According to PBEsol, LuF3 in P-3m1 has a volume of 13.8 Å³ per atom.
According to PET-OMAD-S (machine-learned potential), PdAu in No. 51 (remark: without LO-TO splitting) has a highest phonon wavenumber at q = 0 (without LO–TO splitting) of 200 cm^-1.
At the HSE06+BSE level, fluorite-type SrBr2 shows a n_BSE(589 nm) of 2.003.
At the optB88-vdW level, SrCa2As2 in No. 164 (-1.2% biaxial strain parallel to (0001)) shows a strain energy of 2.018 meV/atom and a mean in-plane stress σ∥ (positive = tensile) of -0.901 GPa.
At the PBEsol level, NbRuGe in No. 187 (remark: without LO-TO splitting) shows a highest phonon wavenumber at q = 0 (without LO–TO splitting) of 274 cm^-1.
At the HSE06 level, Cd4S3Te in Cm (-1.5% uniaxial strain along [100]) shows a computed energy band gap of 1.34 eV.
According to HSE06, Cr2Co in No. 227 (-1% biaxial strain parallel to (111)) has a strain energy of 3.756 meV/atom and a mean in-plane stress σ∥ (positive = tensile) of -5.393 GPa.
At the LDA level, RbAuS2 in No. 47 shows a volume of 25.8 Å³ per atom.
In the lab, CsNO2 (Pm-3m) shows a formation enthalpy of -85 kcal/mol (298 K). According to PBEsol, CsNO2 in Amm2 has a formation energy of -1.02 eV per atom.
According to PBEsol, InAl3P2SbAs in No. 38 (at 3 gigapascals) has a volume of 23.3 Å³ per atom.
According to HSEsol, RbLiHgF6 in No. 149 (same cell size and shape as KLiHgF6) (remark: without LO-TO splitting) has a highest phonon wavenumber at q = 0 (without LO–TO splitting) of 494 cm^-1.
According to PET-OMAD-S (machine-learned potential), Mg2CdZnSe2S2 in C2 has a formation energy of -0.99 eV per atom.